{"formula": "Nb2Ge", "sg": "#139", "xc": "DFT-PBEsol", "E_form [eV per atom]": -0.4}
{"formula": "Cs2Bi3Sb", "sg": "R-3m", "xc": "DFT-r2SCAN", "E_form [eV per atom]": -0.4}
{"formula": "Li2Zr3N4", "sg": "#166", "xc": "DFT-r2SCAN", "E_form [eV per atom]": -1.4}
{"formula": "Cu12Si5O16", "sg": "#197", "xc": "DFT-HSE06", "E_form [eV per atom]": -1.5}
{"formula": "CaTiCl6", "sg": "#150", "xc": "r²SCAN+U+rVV10", "E_form [eV per atom]": -2.1}
{"formula": "magnesium arsenide", "sg": "#43", "xc": "r²SCAN+rVV10", "E_form [eV per atom]": -0.7, "experiment": "Mg3As2 (phase not stated): formation enthalpy -440 kJ/mol (298 K, Knudsen effusion mass spectrometry)"}
{"formula": "Mg2Ni20GeB6", "sg": "#225", "xc": "DFT-r2SCAN", "E_form [eV per atom]": -0.3}
{"formula": "Mg30NiCrO32", "sg": "P4/mmm", "xc": "r²SCAN+U", "E_form [eV per atom]": -2.9}
{"formula": "LuBiO4", "sg": "Cmmm", "xc": "DFT-r2SCAN", "E_form [eV per atom]": -2.2}
{"formula": "CrO(OH)", "sg": "Pmn21", "xc": "r²SCAN+U", "E_form [eV per atom]": -1.9, "experiment": "Cr2O3(H2O) (phase not stated): formation enthalpy -358 kcal/mol, or -1.94 eV/atom (298 K)"}
{"formula": "Cs4Ba3Bi(CO3)4SeF3", "sg": "#6", "xc": "rev-vdW-DF2", "E_form [eV per atom]": -2.2}
{"formula": "zinc oxide", "sg": "#216", "xc": "DFT-r2SCAN", "E_form [eV per atom]": -1.6, "experiment": "ZnO (zincite, P63mc): formation enthalpy -348.3 kJ/mol (298 K)"}